DFT results

Compound & Symmetry & System & Method & Remark & Result \\
\hline
intermetallic RuCo3Ni3(11-20) surface & R3m & thickness t = 6.3 Å & GGA-PBEsol & - & theoretical electronic band gap 0.00 eV \\
silver niobium selenide (AgNbSe3) & Cmcm & - & GAM & doubtful: it includes the strain energy of another functional's geometry & E_form -0.17 eV/atom \\
tantalum tungsten molybdenum carbide (TaWMo2C4) & P3m1 & (11-20) surface, thickness t = 5.8 Å & r²SCAN & - & work function 4.25 eV \\
FeB-type HfSi & Pnma & (001) surface, 10.4 Å film & r2SCAN+rVV10 & - & mean density of states in a window of roughly ±0.2 eV centred on EF 0.574 states/eV per atom \\
strontium orthosilicate(010) surface & P21/m & thickness t = 14.2 Å & HSE06 & - & E_vac − E_CBM 1.51 eV \\
ordered Mg0.5Cd0.5S(010) surface & Pmc21 & thickness t = 14.1 Å & LDA & - & theoretical smallest direct gap 2.081 eV \\
γ-TaNO & - & rhenium on the tantalum site (next to 3 N and 3 O), 1/12 substitution & LDA & doubtful: it includes the strain energy of another functional's geometry & ΔE_sub 5.36 eV \\
intermetallic ScCoCuIn(110) surface & F-43m & thickness t = 8.8 Å & GGA-PBEsol & - & specific surface energy 1.43 J m⁻² \\
intermetallic NiAgCu2Al6 & Cm & - & LDA & - & mean density of states in a window of roughly ±0.4 eV centred on EF 0.252 states/eV per atom \\
titanium nickel silicide (Ti3Ni2Si4) & C2/m & silver on the nickel site, 1/8 substitution & LDA & - & mean density of states in a window of roughly ±0.4 eV centred on EF 0.536 states/eV per atom \\
stannite-type HgCu2SiTe4 & - & silver on the mercury site, 1/5 substitution & r2SCAN+D3(BJ) & doubtful: it includes the strain energy of another functional's geometry & ΔE_sub 0.09 eV \\
intermetallic NbCo4Al5(110) surface & P4/mmm & thickness t = 4.0 Å & GGA-PBEsol & doubtful & mean density of states in a window of roughly ±0.2 eV centred on EF 1.218 states/eV per atom \\